Calculated properties

Crystal & Space group & Theory & ΔH$_{f}$ [eV atom⁻¹] \\
\hline
Ca2 Ga1 Zn1 & Fm$\bar{3}$m, no. 225 & r2SCAN meta-GGA & -0.38 \\
MgHf3N4 & P63/mmc & r2SCAN meta-GGA & -1.81 \\
Cu12 Ge5 Se24 Te1 Zn6 & C2, no. 5 & HSE06 hybrid DFT & -0.44 \\
CdAl2B3 & P-3m1 & r2SCAN meta-GGA & 0.03 \\
Al1 Br6 Li1 Ni1 & R3, no. 146 & r2SCAN meta-GGA & -1.19 \\
Mg1 N5 Zr4 & I4/m, no. 87 & r2SCAN meta-GGA & -1.83 \\
Ag1 Li2 Sb1 & Cmcm, no. 63 & r2SCANh & -0.49 \\
AlS2 & P-4m2 & optB86b-vdW & -0.68 \\
Cu1 Lu1 Se3 Zn1 & R3m, no. 160 & r2SCAN meta-GGA & -1.18 \\
CsAsS3 & P21 & r2SCAN+rVV10 & -0.67 \\
Lu3InO6 & Ia-3 & r2SCAN meta-GGA & -3.34 \\
Cs4PtSn9 & P63mc & r2SCAN+rVV10 & -0.27 \\